First-principles data

| Compound | Case | Theory | Remark | Harmonic wavenumber [cm-1] |
|---|---|---|---|---|
| otherwise H-terminated Si(110) | band of the bend of H bonded to two Si (one mode per cell) at the reacting site after the step SiH2Cl* → SiH* + HCl(g) (at two bonded surface atoms (Ge-SiH2Cl and Ge-H)), 1.3 nm² cell | DFT-PBEsol | the product may have lower forms | 677 |
| β-Si3N4(0001) with surface densities of 6.0 nm⁻² for NH2 and 6.0 nm⁻² for NH | band of the N-H stretch of weakly hydrogen-bonded NH bonded to two Si (one mode per cell) at the reacting site before the step N-H* + SiH3(NiPr2) → N-SiH3* + HNiPr2, 1.5 nm² cell | DFT-PBEsol | such values missed their lab check in r2SCAN+rVV10 | 3161 |